First-principles data

4H-SiC, F_C-N_C complex, 4H polytype, charge +1, spin 1/2, on the hexagonal site of C and the quasi-cubic site of C, about C1 symmetry, nucleus: Si with 3 C at 1.87 to 1.99 Å, 3.11 Å from the atom with the most spin by r2SCAN on HSE06 geometries (remark: this charge is never the stable one; rough, as it's sensitive to the k-mesh; the isotropic part lacks core polarization) => Fermi-contact hyperfine coupling a for silicon-29 48.6 MHz, axial component b of the ²⁹Si hyperfine tensor (A∥ = a + 2b) -5.50 MHz
Si2N2O [Cmc21], vacancy of O next to a vacancy of Si, charge -3, spin 1/2, about C1 symmetry, nucleus: Si with 3 N at 1.74 to 1.76 Å, with the most spin by HSE06 (remark: the isotropic part lacks core polarization) => Fermi-contact hyperfine coupling a for silicon-29 -1110 MHz, axial component b of the ²⁹Si hyperfine tensor (A∥ = a + 2b) -62.2 MHz
Si-I, S_Si-O_i complex, charge +1, spin 1/2, about C1 symmetry, nucleus: Si with 4 Si at 2.35 to 2.36 Å, 3.65 Å from the atom with the most spin by PBEsol on HSE06 geometries (remark: the isotropic part lacks core polarization) => Fermi-contact hyperfine coupling a for silicon-29 -25.1 MHz, axial component b of the ²⁹Si hyperfine tensor (A∥ = a + 2b) -1.85 MHz
beta-Si3N4 [P63/m], O_N, charge -2, spin 1/2, on the N site with 3 Si at a mean 1.74 Å, about C1 symmetry, nucleus: Si with 3 N at 1.80 to 1.84 Å, 2.72 Å from the atom with the most spin by DD-PBE0 on HSE06 geometries (remark: this charge is never the stable one; the isotropic part lacks core polarization) => Fermi-contact hyperfine coupling a for silicon-29 136 MHz, axial component b of the ²⁹Si hyperfine tensor (A∥ = a + 2b) -16.7 MHz
quartz (SiO2) [P3221], Ge_Si-V_O complex, charge +1, spin 1/2, about C1 symmetry, nucleus: Si with 4 O at 1.61 to 1.62 Å, 3.11 Å from the atom with the most spin by HSE06 (remark: this charge is never the stable one; the isotropic part lacks core polarization) => Fermi-contact hyperfine coupling a for silicon-29 -28.2 MHz, axial component b of the ²⁹Si hyperfine tensor (A∥ = a + 2b) -2.32 MHz
zinc blende Si0.5Ge0.5, V_Si-H_i complex, an ordered alloy, charge -2, spin 1/2, about Cs symmetry, nucleus: Si with 4 Ge at 2.40 to 2.42 Å, 6.3 Å from the atom with the most spin, mean of 2 alike by PBEsol on HSE06 geometries (remark: the isotropic part lacks core polarization) => Fermi-contact hyperfine coupling a for silicon-29 -10.4 MHz, axial component b of the ²⁹Si hyperfine tensor (A∥ = a + 2b) -1.96 MHz